Calculated properties

With r2SCAN on HSE06 geometries, we obtain for an As monovacancy paired with H in an interstitial position (V_As–H_i) in zinc-blende gallium monoarsenide (charge +1, spin 1/2, about Cs symmetry, nucleus: As with 4 Ga at 2.44 to 2.46 Å, 2.46 Å from the atom with the most spin) (remark: this charge is never the stable one) an eQV_zz/h at the ⁷⁵As nucleus of 17.8 MHz and a net unpaired spin inside the atomic Voronoi polyhedron of 0.071 electrons.